Computed values

[DFT-PBE] LaRuSi3 (I4mm): density of states within about 0.2 eV of the Fermi level = 0.366 states/eV per atom
[DFT-PBE] Ta2Co (I4/mcm): density of states within about 0.2 eV of the Fermi level = 0.876 states/eV per atom
[DFT-PBEsol] AgInSe2 (silver indium diselenide) (R-3m), on the lattice of NaInSe2: density of states within about 0.2 eV of the Fermi level = 0.318 states/eV per atom, mean Fermi velocity = 4.077 10⁵ m/s
[DFT (LDA)] WP (P-6m2): density of states within about 0.2 eV of the Fermi level = 0.369 states/eV per atom, mean Fermi velocity = 6.996 10⁵ m/s
[PBE+D3(BJ)] rock-salt cadmium(II) oxide, +2.4% uniaxial strain along [111], other dimensions held: density of states within about 0.2 eV of the Fermi level = 0.043 states/eV per atom
[DFT-PBEsol] Li3Ga2 (R-3m): density of states within about 0.2 eV of the Fermi level = 0.184 states/eV per atom, shear modulus (Hill average) = 36.47 GPa, Young's modulus (Hill average) = 84.60 GPa, elastic constant C11 = 112.9 GPa, elastic constant C12 = 13.66 GPa, elastic constant C13 = 7.05 GPa
[PBE+rVV10L] B2 ScCd: density of states within about 0.2 eV of the Fermi level = 1.067 states/eV per atom, mean Fermi velocity = 3.291 10⁵ m/s, Drude plasma energy (mean over directions) = 4.117 eV, resistivity times mean free path, ρλ (mean over directions) = 11.51 10⁻¹⁶ Ω m²
[LAK] ZnSe (zinc(II) selenide) (Fm-3m): density of states within about 0.2 eV of the Fermi level = 0.132 states/eV per atom, energy relative to the wurtzite structure = 420.3 meV/atom